Calculated properties

Formula	Case	Functional	Remark	Result
amorphous Ga-Zn oxide (Ga:Zn = 1:1)	O atom (bonded to 3 Ga and 1 Zn; 2.93 Å from the defect) at an O vacancy holding one H (charge +1; as H on metal; the missing O was bonded to 2 Ga and 1 Zn; nearest metals Ga at 1.8 Å, Ga at 2.7 Å, Zn at 3.0 Å, Zn at 3.5 Å and Ga at 3.6 Å)	r²SCAN	such values missed their lab check; a learned potential made the glass	quadrupole coupling C_Q of ¹⁷O 3.27 MHz; field-gradient asymmetry η 0.78
non-crystalline In-Zn oxide of metal composition In:Zn = 1:5	O atom (bonded to 4 Zn; 3.05 Å from the defect) at an O vacancy (charge 0; the missing O was bonded to 4 Zn; nearest metals Zn at 1.6 Å, Zn at 1.8 Å, Zn at 1.8 Å, Zn at 2.2 Å and Zn at 2.7 Å)	HSE06 on r²SCAN geometries	such values missed their lab check; a learned potential made the glass; it may ionize in a larger cell; the sign means little, as η is near 1	quadrupole coupling C_Q of ¹⁷O 2.53 MHz
non-crystalline Ga-Zn oxide of metal composition Ga:Zn = 1:2	O atom (bonded to 1 Ga and 2 Zn; to 1 Ga and 3 Zn without the defect; 3.89 Å from the defect) at an O vacancy (charge 0; the missing O was bonded to 4 Zn; nearest metals Zn at 1.7 Å, Zn at 1.8 Å, Zn at 2.0 Å, Zn at 3.1 Å and Zn at 3.3 Å)	r²SCAN	such values missed their lab check; a learned potential made the glass	quadrupole coupling C_Q of ¹⁷O 4.38 MHz; field-gradient asymmetry η 0.35
a-InGaZnO (In:Ga:Zn = 1:4:1)	O atom (bonded to 2 Ga and 1 Zn; 2.90 Å from the defect) at interstitial H (charge +1; as a hydroxyl; nearest metals Zn at 2.4 Å, Ga at 2.5 Å, Ga at 2.5 Å, In at 2.7 Å and In at 2.8 Å)	r²SCAN	such values missed their lab check; a learned potential made the glass	quadrupole coupling C_Q of ¹⁷O 5.27 MHz; field-gradient asymmetry η 0.30
a-InGaZnO (In:Ga:Zn = 2:1:3)	O atom (bonded to 2 In and 2 Zn at 1.98 to 2.35 Å), sample 7, generated by quenching, no defect introduced	r²SCAN	such values missed their lab check; a learned potential made the glass	quadrupole coupling C_Q of ¹⁷O 2.22 MHz; field-gradient asymmetry η 0.65
amorphous Ga-Zn oxide (Ga:Zn = 1:5)	O atom (neighbours Ga at 1.84 Å (which has 4 O), Zn at 1.98 Å (4 O), Zn at 2.06 Å (4 O), Zn at 2.09 Å (4 O); 3.83 Å from the defect) at interstitial H (charge -1; as H on metal; nearest metals Zn at 1.6 Å, Zn at 1.7 Å, Ga at 3.3 Å, Zn at 3.4 Å and Zn at 3.5 Å)	HSE06 on r²SCAN geometries	such values missed their lab check; a learned potential made the glass; usually not the lowest form at this charge; includes a lasting rearrangement of the glass	quadrupole coupling C_Q of ¹⁷O -2.97 MHz; field-gradient asymmetry η 0.56
non-crystalline In-Ga oxide of metal composition In:Ga = 2:1	O atom (bonded to 3 In and 1 Ga; to 2 In and 1 Ga without the defect; 3.87 Å from the defect) at interstitial H (charge +1; as a hydroxyl; nearest metals In at 2.5 Å, In at 2.6 Å, Ga at 2.6 Å, In at 3.0 Å and In at 3.3 Å)	HSE06 on r²SCAN geometries	such values missed their lab check; a learned potential made the glass	quadrupole coupling C_Q of ¹⁷O -3.50 MHz
non-crystalline In-Ga oxide of metal composition In:Ga = 1:2	O atom (bonded to 3 In and 1 Ga; 3.85 Å from the defect) at an O vacancy (charge 0; the missing O was bonded to 2 In and 1 Ga; nearest metals Ga at 1.4 Å, In at 2.1 Å, In at 2.5 Å, Ga at 2.9 Å and Ga at 3.3 Å)	r²SCAN	such values missed their lab check; a learned potential made the glass	quadrupole coupling C_Q of ¹⁷O 1.53 MHz; field-gradient asymmetry η 0.64
non-crystalline Ga-Zn oxide of metal composition Ga:Zn = 2:1	O atom (bonded to 3 Ga; 2.49 Å from the defect) at an O vacancy with one H 2.2 Å away (charge -1; as H on metal; the missing O was bonded to 2 Ga and 1 Zn; the metals nearest to the vacant site are Ga at 1.2 Å, Zn at 1.9 Å, Ga at 2.4 Å, Ga at 2.7 Å and Zn at 3.1 Å)	LAK on r²SCAN geometries	such values missed their lab check; a learned potential made the glass; metals trap two of the electrons	quadrupole coupling C_Q of ¹⁷O 5.23 MHz
amorphous In-Ga-Zn oxide (In:Ga:Zn = 2:1:1)	O atom (bonded to 3 In and 1 Ga; 2.56 Å from the defect) at interstitial H (charge +1; as a hydroxyl; nearest metals In at 2.5 Å, In at 2.5 Å, Ga at 2.5 Å, Ga at 2.5 Å and In at 2.9 Å)	r²SCAN	such values missed their lab check; a learned potential made the glass	quadrupole coupling C_Q of ¹⁷O 1.99 MHz; field-gradient asymmetry η 0.68
non-crystalline Ga2O3	O atom (bonded to 3 Ga; 2.71 Å from the defect) at an O vacancy with one H 3.0 Å away (charge -1; as H on metal; the missing O was bonded to 3 Ga; the metals nearest to the vacant site are Ga at 1.0 Å, Ga at 1.8 Å, Ga at 2.5 Å, Ga at 3.0 Å and Ga at 3.2 Å)	HSE06 on r²SCAN geometries	such values missed their lab check; a learned potential made the glass; metals trap two of the electrons; includes a lasting rearrangement of the glass	quadrupole coupling C_Q of ¹⁷O 6.03 MHz
non-crystalline In-Ga oxide of metal composition In:Ga = 3:1	O atom (bonded to 3 In; 1.49 Å from the defect) at interstitial H (charge +1; as a hydroxyl; nearest metals In at 2.4 Å, In at 2.4 Å, In at 2.8 Å, In at 2.9 Å and In at 2.9 Å)	LAK on r²SCAN geometries	such values missed their lab check; a learned potential made the glass	quadrupole coupling C_Q of ¹⁷O 3.99 MHz